Calculated properties

- gas-phase dissociation BMe3(NH3) → BMe2(NH3) + CH3: PBE0-D3(BJ)//ωB97X-D3(BJ) (remark: not checked against measurements) bond dissociation energy at 0 K 3.97 eV
- gas-phase dissociation GaCl2(NMe2) → GaCl(NMe2) + Cl: CCSD(T)//ωB97X-D3(BJ) (remark: not checked against measurements) bond dissociation energy at 0 K 4.39 eV
- F atom loss from gaseous IrF4 to form IrF3: ωB97M-V//ωB97X-D3(BJ) (remark: not checked against measurements) bond dissociation energy at 0 K 3.76 eV
- gas-phase dissociation i-C3F7I → i-C3F7 + I, parent molecule: heptafluoro-2-iodopropane: ωB97M-V//ωB97X-D3(BJ) (remark: not checked against measurements) bond dissociation energy at 0 K 2.09 eV
- gas-phase dissociation SiF2(NMe2) → SiF2 + NMe2: B2GP-PLYP-D3(BJ)//ωB97X-D3(BJ) (remark: not checked against measurements) bond dissociation energy at 0 K 2.11 eV
- gas-phase dissociation CuCp(C2Me2) → Cu(C2Me2) + Cp, C2Me2: 2-butyne: r2SCAN-D4//ωB97X-D3(BJ) (remark: not checked against measurements) bond dissociation energy at 0 K 3.63 eV
- gas-phase dissociation SbMe → Sb + CH3: r2SCAN-D4//ωB97X-D3(BJ) (remark: not checked against measurements) bond dissociation energy at 0 K 1.99 eV
- S atom loss from gaseous WSCl to form WCl: r2SCAN-D4//ωB97X-D3(BJ) (remark: not checked against measurements) bond dissociation energy at 0 K 5.66 eV